Calculated properties

Formula	Symmetry	Case	Method	Remark	Smallest-magnitude principal value of the ⁷³Ge hyperfine tensor [MHz]	⁷³Ge A-tensor principal component (second largest in magnitude) [MHz]	Principal ⁷³Ge HFCC of greatest magnitude [MHz]
diamond-cubic germanium	-	vacancy adjacent to substitutional B, at the measured lattice, charge 0, spin 1/2, about Cs symmetry, nucleus: Ge with 3 Ge at 2.47 to 2.54 Å, 3.61 Å from the atom with the most spin, mean of 2 alike	HSE06	sensitive to the k-mesh; rough, as it's sensitive to the k-mesh; the isotropic part lacks core polarization	-32.5	-33.6	-36.5
zinc-blende SiGe	F-43m	interstitial H, an ordered alloy, charge 0, spin 1/2, about C3v symmetry, nucleus: Ge with 4 Si at 2.40 to 2.42 Å, 4.0 Å from the atom with the most spin, mean of 3 alike	HSE06	this charge is never the stable one; probably depends on the cell's size; sensitive to the k-mesh; the isotropic part lacks core polarization	-1.25	-1.40	-6.69